With HSE06, we obtain for the Ti_B defect in cubic BN (charge -1, spin 1, about Td symmetry, nucleus: B with 4 N at 1.53 to 1.57 Å, 5.13 Å from the atom with the most spin, mean of 12 alike) a ¹¹B nuclear quadrupole coupling eQV_zz/h of -0.26 MHz, an asymmetry of the EFG tensor of 0.58 and a net spin within the atom's Voronoi cell of 0.001 electrons.